HSE predicts that a V<sub>B</sub> center in h-boron nitride (P6<sub>3</sub>/mmc, hexagonal) (at the measured lattice, charge -1, spin 1, about D3h symmetry, nucleus: B with 3 N at 1.44 to 1.45 Å, 3.77 Å from the atom with the most spin, mean of 6 alike) (remark: in a test radical the isotropic part was over 25% off the all-electron value) has an isotropic hyperfine parameter a for ¹¹B of 2.41 MHz and an A<sub>dip</sub>(¹¹B) (A∥ = A<sub>iso</sub> + 2A_dip) of 0.45 MHz.